First-principles data

heavily silicon-doped AlP (F-43m, 1.5×10²¹ dopant atoms/cm³ on 6.25% of the phosphorus sites) (periodic neutral impurities, r2SCAN lattice of the undoped host, spin-orbit coupling neglected) was studied in r2SCAN (remark: not checked against measurements; its carriers are neither clearly free nor bound; the valence band edge is ill-defined), where its computed average energy of the dopant-induced band in the gap above E_v equals 0.19 eV, its computed lower edge of the impurity band (IB) in the bandgap relative to E_V equals -0.05 eV, its computed upper edge of the in-gap impurity band relative to the VBM equals 0.40 eV, its degree of filling of the impurity band in the forbidden gap equals 59 %, its Si-projected weight of the in-gap impurity band equals 21 % and its contribution from the neighbours of Si to the impurity band in the band gap equals 16 %.